First-principles data

At the PBEsol level, the (11-20) surface plane of rhombohedral ordered MgS0.8Te0.2 [R-3m] (3.8 Å film) shows an average nearest-neighbour interatomic distance of 2.418 Å, a slab thickness between the outermost nuclei of 3.031 Å and a shortest nearest-neighbor distance of 2.375 Å.
According to r2SCAN, the (100) surface plane of orthorhombic B3Sb2As [Imm2] (3.6 Å film) has an average nearest-neighbour interatomic distance of 2.056 Å, a slab thickness between the outermost nuclei of 2.318 Å and a shortest nearest-neighbor distance of 1.967 Å.